First-principles data

We ran PBEsol on a substitutional germanium impurity at the phosphorus site (site 1 of 2) in BaSrCd4P4 in #2 (1 in 12) (remark: doubtful) and found that its net spin magnetization integrated over the cell is 0.196 Bohr magnetons and its highest spin magnetic moment among all atomic sites is 0.036 Bohr magnetons. We ran PBEsol on a (11-20) slab of Ga2PAs in #156 (9.8 Å film) and found that its valence band maximum below the vacuum level is 5.26 eV. We ran LDA on a (100) slab of alpha-cristobalite silica in #92 (7.6 Å film) and found that its valence band maximum below the vacuum level is 7.88 eV. Experiment gives SiO2 (amorphous) an ionisation energy of 9.4 eV. We ran PET-MAD-S 1.6 (machine-learned potential) on a (111) slab of silver in #225 (16.8 Å film) and found that its surface formation energy is 0.92 J/m2. In the lab, Ag (Fm-3m) shows a mean surface energy of 1.14 J/m² (crystal-vapour). When a (110) slab of CoNi2Cu in #99 (7.1 Å film) is calculated with LDA, the workfunction is 4.71 eV. We ran LDA on a 2D form of GeCr2SiTe6 in #146 (2 layers) and found that its valence band maximum below the vacuum level is 5.07 eV. When a (110) slab of B3 magnesium selenide (4.2 Å film) is calculated with PBE, the valence band maximum below the vacuum level is 6.60 eV. We ran PBE on a (110) slab of VNiSi in #216 (3.8 Å film) and found that its workfunction is 4.41 eV. We ran HSE06@PBE on a sheet of Ga2TeSe in R3m (1 layer) (remark: doubtful) and found that its EA is 3.50 eV. When a neutral tin vacancy defect (next to 4 Sn) in SnGe in #156 (32-atom cell) is calculated with MS2, the DOS within ~0.4 eV of E_F is 0.262 states/eV per atom. When MnFe3 in P-6m2 is calculated with PBEsol, the ΔE_f is -0.04 eV per atom. We ran PET-OMat-S (machine-learned potential) on GeSi5 in I-4m2 and found that its cell volume per atom is 20.9 Å³ per atom. We ran rev-vdW-DF2 on a 2D form of Cr2Cl3Br3 in #146 (2 layers) (remark: doubtful) and found that its valence band maximum below the vacuum level is 5.99 eV. We ran HSE06 on a sheet of BiSb3Se4Te2 in Pm (2 layers) and found that its computed E_gap is 0.83 eV. We ran LDA on LaIn3 in #221 (remark: doubtful) and found that its average Fermi velocity is 4.962 10⁵ m/s. When a (001) slab of CoFe in #74 (15.9 Å film) is calculated with r2SCAN, the computed E_gap is 0.00 eV. In the lab, bulk CoFe (phase not stated) shows a band gap of 0 eV (metallic, no gap). When a (11-20) slab of TaPbSe2 in #187 (6.8 Å film) is calculated with PBEsol, the average nearest-neighbor distance ⟨d_NN⟩ is 2.629 angstrom, the z_max − z_min of the slab's atomic positions is 5.349 angstrom and the closest atom–atom distance is 2.457 angstrom. We ran PET-OMat-S+D3(BJ) (machine-learned potential) on a (11-20) slab of SrAgAs in #194 (6.7 Å film) and found that its surface formation energy is 1.11 J/m2. We ran PBEsol on GeSn7 in #215 and found that its DOS within ~0.4 eV of E_F is 0.107 states/eV per atom. We ran HSE06@PBE on a 2D form of Pb8Se5S3 and found that its computed E_gap is 1.96 eV. We ran LDA on ScAl3N4 in Cm and found that its cell volume per atom is 11.1 Å³ per atom. When Hf4Se3Te5 in #156 is calculated with LDA, the DOS within ~0.4 eV of E_F is 0.262 states/eV per atom. When a substitutional germanium impurity at the antimony site in cuprostibite (dicopper antimonide) (1 in 8) is calculated with r2SCAN, the DOS within ~0.4 eV of E_F is 0.287 states/eV per atom. When the (010) surface of Ba2Sn in Pnma (5.5 Å film) is calculated with HSE06, the EA is 1.90 eV.